Computed values

- GaAlP₂ (space group P3m1, #156), -1% uniaxial strain along [11-20]: DFT-PBEsol strain energy E_s 0.844 meV/atom, uniaxial normal stress (compression negative) -1.336 GPa
- Sr₂MnS₄ (space group I4/mmm, #139), +3.6% biaxial strain in the (001) plane: DFT-PBEsol (remark: doubtful) strain energy E_s 16.43 meV/atom